First-principles data

Compound & Space group & Theory & Remark & Heat of formation [eV per atom] \\
\hline
calcium iridium hydride Ca2IrH5 & No. 107 & DFT-LDA & doubtful: it includes the strain energy of another functional's geometry & -0.77 \\